DFT results

With rev-vdW-DF2 with HSE06 band edges, we obtain for Au on Si's site in HfSiO4 (I41/amd) (with the pure elements as reservoirs) (remark: not converged with the cell's size; not checked against measurements) a ΔH_f (E_F = E_VBM + E_g/2) of 11.17 eV and a preferred defect charge q with the electron chemical potential at mid-gap of -1 e. Calculations on Ga_Zn-doped Zn2SnO4 (P4122) at 6.25% site fraction, 1.5×10²¹ Ga/cm³ (neutral dopant in a periodic supercell, site coordinated by 6 O, undoped r2SCAN lattice parameters, site symmetry 2, without SOC) with r²SCAN (remark: not checked against measurements; another form is close in energy, and other methods may prefer it) yield a Fermi velocity relative to that of the undoped band, corrected for supercell zone folding of 1, a Fermi-surface spectral weight of the unfolded band of 99 %, a gallium admixture in the band at the Fermi energy of 1.8 % and a projection of the pristine host band onto the atom the dopant replaces, at the Fermi surface of 1.1 %. With harmonic transition-state theory on r²SCAN+rVV10//rev-vdW-DF2, we obtain for the reaction Ni(acac)* → Ni* + acac* on Al-terminated Ni2Al3(10-11) (acac: acetylacetonate) (remark: the same calculation in rev-vdW-DF2 missed its lab check on barriers; the barrier may be too low, as DFT didn't follow the whole path; the barrier may be far too high, as the path may not begin at the reactant's lowest pose; an earlier saddle may be higher) a base-10 logarithm of the forward reaction rate constant in s⁻¹ at 200 °C of 1.0, a base-10 logarithm of the forward reaction rate constant in s⁻¹ at 300 °C of 3.3, a base-10 logarithm of the forward reaction rate constant in s⁻¹ at 400 °C of 4.8 and a log10 of the reverse rate constant in s⁻¹ at 300 °C, per site at unit coverages of 4.4. Calculations on a single Ta adatom at an A step (with a square microfacet) of Os(0001) with transition-state theory on r²SCAN+rVV10 (remark: this method missed its lab check on barriers) yield a per-path rate constant for adatom hopping on the terrace at 25 °C of 140 s⁻¹, a per-path rate constant for adatom hopping on the terrace at 100 °C of 16000 s⁻¹, a per-path rate constant for adatom hopping on the terrace at 250 °C of 3.4e+06 s⁻¹ and a per-path rate constant for adatom hopping on the terrace at 400 °C of 6.8e+07 s⁻¹.